Compound; Symmetry; Case; Functional; Result
KHI2(100) surface; I4/mcm; film thickness 3.9 Å; vdW-DF3-opt1; CBM depth below vacuum 2.48 eV
LaScP(100) surface; I4/mmm; film thickness 4.2 Å; HISS+SOC; electronic DOS in a window of about ±0.2 eV centered on the Fermi energy 1.098 states/eV per atom
BaSr3Zn2; C2/m; (110) surface, 8.6 Å film; r²SCAN; workfunction 2.55 eV
Ba2CaAu3Sn4; P-4m2; neutral O interstitial, 30-atom cell; HSE; electronic DOS in a window of about ±0.4 eV centered on the Fermi energy 0.372 states/eV per atom
ZrRh3Zn2; P-3m1; Hf substituting for Zr, 1 in 6; r²SCAN; "cell parameter a 4.367 Å; unit cell dimension c 10.65 Å; average distance from the dopant site to its 14 nearest neighbors 2.858 Å; change in average atomic volume -0.169 %"
Pd8Al7Ir; P1; near configuration; GGA-PBEsol; pair interaction energy E_int (negative values indicate attraction) -0.838 eV
LiH2N; C2/c; 2D sheet, layer count 1; GLLB-SC; reciprocal of the direction-averaged inverse hole effective mass 1.369 m0
ScPd2Zn3; P6/mmm; In substituting for Zn, 1 in 18; r²SCAN; electronic DOS in a window of about ±0.4 eV centered on the Fermi energy 0.519 states/eV per atom